{"formula": "O vacancy near the a-Al2O3/ZnO(11-20) interface", "case": "at a depth of 2.3 Å in amorphous Al2O3 from interface 2, 3-fold coordinated by Al", "xc": "HSE06 hybrid DFT", "remark": "one site in one model; one charge is only metastable; not converged with the cell's size; this method missed its lab check", "transition level above valence band of ZnO (+1/0) [eV]": 2.65, "transition level below conduction band of ZnO (+1/0) [eV]": -0.13, "transition level above valence band of amorphous Al2O3 (+1/0) [eV]": 3.11, "transition level below conduction band of amorphous Al2O3 (+1/0) [eV]": 2.33}